Calculated properties

| Crystal | Space group | Functional | Estimated depth of Ce³⁺'s 5d level below the conduction band [eV] |
|---|---|---|---|
| monoclinic Y2Be2SiO7 | P2_1 | r²SCAN+U, at the ground state's structure | 1.17 |